Simulation summary

columbite TiO2, rhodium incorporated on the titanium sublattice (Rh_Ti), 1 out of 8
functional: GGA-PBEsol
substitutional energy: 7.58 eV

Ni7SiAl8 in I4/mmm, dopants close together
functional: PET-OMAD-S (machine-learned potential)
pair binding energy (negative = bound): 0.036 eV

Ti5Ru3 in P4/mmm, (110) surface, 6.5 Å film
functional: HISS
work function φ: 4.45 eV

PtZrS3Se in P3m1, neutral missing platinum atom (V_Pt), supercell size: 24 atoms, reference: pure elements
functional: DFT-LDA
remark: doubtful: it includes the strain energy of another functional's geometry
formation energy E_f: 3.76 eV

Pu2C3-type Gd2C3, barium incorporated on the gadolinium sublattice (Ba_Gd), doped with 12.5% barium
functional: r²SCAN
density of states N(E) averaged over approximately E_F ± 0.4 eV: 0.406 states/eV per atom
spin polarization near E_F: -19.50 %
total spin magnetic moment of the cell: 51.38 Bohr magnetons
highest spin moment of any atom: 7.124 Bohr magnetons

Cu3BeSe2Te2 in C2
functional: PET-MAD-S 1.6 (machine-learned potential)
bulk elastic modulus: 65 GPa

Au3Ag in I4/mmm, (100) surface, 4.1 Å film
functional: HSE
remark: doubtful
work function φ: 4.86 eV

PdIrLaSb2 in Cmme
functional: optB88-vdW
remark: doubtful: the k-mesh, or the interpolation on it, may be too coarse
density of states N(E) averaged over approximately E_F ± 0.4 eV: 0.444 states/eV per atom

Al2Pt5Mg in I4/mmm, (100) surface plane, 8.0 Å thick layer
functional: r²SCAN
work function φ: 4.67 eV

Cd7STe6 in R3m
functional: GGA-PBEsol
calculated widest DOS gap near the Fermi level E_F: 0.332 eV
calculated energy of the lowest unoccupied state relative to the highest occupied state: 0.332 eV

2H-WS2 in P63/mmc, sheet, 2 layers
functional: r2SCAN+rVV10
directionally averaged hole effective mass (harmonic mean): 0.922 m_0

Mo5Nb3 in Im-3m
functional: r²SCAN
length of lattice vector a: 6.401 angstrom

ScRhPtIn, (100) film, about 11 Å thick
functional: r²SCAN
work function φ: 3.98 eV

Mn8Co2PtFe in Pm
functional: PBEsol+DMFT
calculated VBM–CBM gap: 0.00 eV

Ti3SiO8 in Cm, neutral missing titanium atom (V_Ti) (5-fold site), simulation box of 36 atoms
functional: HSE
calculated energy of the lowest unoccupied state relative to the highest occupied state: 2.090 eV
total spin magnetic moment of the cell: 2 Bohr magnetons
highest spin moment of any atom: 1.495 Bohr magnetons

Hf3PtAl3Ge2 in P-62m, (10-10) surface, 11.7 Å film
functional: HSE
remark: doubtful: it includes the strain energy of another functional's geometry
surface energy σ: 1.32 J m-2

GaAl4InSe5S in Cm
functional: rev-vdW-DF2
mean atomic volume: 25.3 Å³/atom

CoZr2S4 in Cm
functional: PBEsol+DMFT
maximum dynamically screened moment of a d shell in the paramagnetic state: 0.843 Bohr magnetons
largest instantaneous d-electron local moment: 1.578 Bohr magnetons

ordered Sn0.125Si0.875C in C2, boron incorporated on the carbon sublattice (B_C) (site 1 of 4), 1 out of 24
functional: r²SCAN
substitutional energy: 2.29 eV

Ga6RhSr2 in P-3m1
functional: PET-MAD-S 1.6 (machine-learned potential)
lowest Γ-point phonon frequency excluding acoustic modes (imaginary reported as negative): 46.79 1/cm

Li2H6PtO6 in P-3, ultrathin sheet, 2-layer slab
functional: r2SCAN+D3(BJ)
remark: doubtful: the cell isn't fully relaxed
ionization potential (IP): 4.79 eV

PtRbO6I in P312
functional: r2SCAN+D3(BJ)
formation energy from the elements: -0.83 eV atom⁻¹

CrNbTaBa3O9 in P3m1
functional: OFR2
total magnetic moment per atom: 0.13 μB per atom

Co7Rh3 in Amm2, (110) surface plane, 7.8 Å thick layer
functional: DFT-LDA
total magnetic moment per atom: 1.44 μB per atom

Sc2YLaO6 in Pmn21
functional: r²SCAN
remark: doubtful
directionally averaged hole effective mass (harmonic mean): 1.086 m_0

Y3IrO7 in C2221
functional: mBEEF
remark: not the ground state
total magnetic moment per atom: 0.18 μB per atom

ordered Mg0.2Zn0.8Sc in P4/mmm, (101) surface plane, 9.7 Å thick layer
functional: PET-OMat-S (machine-learned potential)
surface energy σ: 1.26 J m-2

Au4Mn3 in I4/mmm
functional: PET-OMat-S (machine-learned potential)
remark: not the ground state
formation energy from the elements: -0.05 eV atom⁻¹

Ni2YCaAs2 in P-3m1
functional: mTASK
density of states N(E) averaged over approximately E_F ± 0.4 eV: 0.408 states/eV per atom

rhombohedral BN, neutral interstitial helium (He_i), B-rich case, periodic cell with 50 atoms
functional: HSE
remark: doubtful: it includes the strain energy of another functional's geometry
formation energy E_f: 1.23 eV

W4Mo4Cr in Fmmm
functional: GGA-PBEsol
remark: without LO-TO splitting
highest optical phonon frequency at Γ: 261 1/cm

Pd6AgYO8 in Pm-3, neutral palladium self-interstitial (Pd_i), simulation box of 32 atoms
functional: HSE
calculated widest DOS gap near the Fermi level E_F: 0.598 eV
calculated energy of the lowest unoccupied state relative to the highest occupied state: 0.598 eV